DFT results

monoclinic CuP2 (copper phosphide) (space group P21/c, #14)
functional: the study of doping limits (r2SCAN, against HSE06's band edges)
n-type pinning energy below the CBM: 0.17 eV
p-type doping limit above the VBM: -0.82 eV

Zr7In3N2 (space group Cmmm), dilute Au solute
functional: r²SCAN
enthalpy of dissolution per Au atom: -1.26 eV
Au solution enthalpy at saturation: -0.13 eV
volume change per Au solute atom: -4.1 Å^3

cubic Ni7Ge (nickel germanide) (space group Fm-3m, #225)
functional: r²SCAN
r.m.s. velocity on the Fermi surface: 2.67 10⁵ m/s
ωp (E ∥ a): 3.91 eV
unscreened plasma frequency along b: 3.91 eV
c-axis plasma frequency: 3.91 eV

cubic In24Al7BiP32 (indium aluminum bismuth phosphide) (space group P-43m, #215)
functional: r2SCANh
V/N: 24.6 Å³/atom